First-principles data

| compound | system | functional | remark | E_segr vs the same defect in bulk Al₃Sc (<0 = bound) [eV] |
|---|---|---|---|---|
| diffusion of the pair of substitutional Ti and a vacancy on Al sites along the coincidence interface of Al3Sc(111) with O-terminated α-quartz SiO2(0001) | 3:4 surface unit cells, twist angle 30°, in-plane strain in SiO₂ of 1.7% and 1.7% | r²SCAN | this method missed its lab check; an idealized interface; not relaxed in its magnetic state; a lower structure may exist | -2.36 |